Calculated properties

Calculations on tetragonal cerium niobate with GGA-PBE yield a total magnetic moment per atom of 0.17 μB/atom.

Calculations on Pt5Ga3 (No. 65) with GGA-PBE yield a total magnetic moment per atom of 0.00 μB/atom.

Calculations on CH3NH3GeCl3 (R3m) with r²SCAN yield a total magnetic moment per atom of 0.00 μB/atom.

Calculations on cesium hexachloroniobate(V) (CsNbCl6) (No. 15) with GGA-PBE yield a total magnetic moment per atom of 0.00 μB/atom.

With r2SCAN+rVV10, we obtain for technetium tetrabromide (TcBr4) (No. 139) a total magnetic moment per atom of 0.60 μB/atom.

With HSE, we obtain for CsHgSF (No. 12) a total magnetic moment per atom of 0.00 μB/atom.

Calculations on CsLaIrO6 (No. 149) with r²SCAN yield a total magnetic moment per atom of 0.00 μB/atom.

Calculations on CdI2-type MgI2 (P-3m1) with r2SCAN+rVV10 yield a total magnetic moment per atom of 0.00 μB/atom.

With r²SCAN, we obtain for Hf8Pd11 (No. 12) a total magnetic moment per atom of 0.00 μB/atom.

Calculations on Cr2CClF (No. 156) with r2SCAN+rVV10 yield a total magnetic moment per atom of 0.00 μB/atom.

With r²SCAN, we obtain for Co6NiPd (No. 194) a total magnetic moment per atom of 1.52 μB/atom.

With r2SCANh, we obtain for Li3AlP2 (No. 64) a total magnetic moment per atom of 0.00 μB/atom.

With r2SCAN+U, we obtain for KFeMoF6 (Cm) a total magnetic moment per atom of 0.00 μB/atom.

With r2SCAN+U, we obtain for lithium nickel silicate (Li2NiSiO4) (No. 42) a total magnetic moment per atom of 0.00 μB/atom.

With r²SCAN, we obtain for barium tungstate (BaWO4) (No. 180) a total magnetic moment per atom of 0.00 μB/atom.

Calculations on Dy2NiO4 (No. 64) with r2SCAN+U (remark: 4f moments left out) yield a total magnetic moment per atom of 0.00 μB/atom.

Calculations on Ag5Sn2Cl9 (I4/mmm) with r²SCAN yield a total magnetic moment per atom of 0.00 μB/atom.

Calculations on Ba2CrNbO6 (No. 160) with r²SCAN yield a total magnetic moment per atom of 0.00 μB/atom.

With r²SCAN, we obtain for Cs2Fe(SO4)2 (No. 12) a total magnetic moment per atom of 0.00 μB/atom.

Calculations on K4Li2TlP3 (No. 42) with r2SCAN+rVV10 yield a total magnetic moment per atom of 0.00 μB/atom.

Calculations on LaYPd6 (No. 194) with r²SCAN yield a total magnetic moment per atom of 0.00 μB/atom.

Calculations on GeMoO4 (No. 88) with r²SCAN yield a total magnetic moment per atom of 0.00 μB/atom.

Calculations on TlPb3BiO5 (No. 129) with r2SCAN+rVV10 yield a total magnetic moment per atom of 0.00 μB/atom.

With HSEsol, we obtain for NaIn3Te4 (I422) a total magnetic moment per atom of 0.00 μB/atom.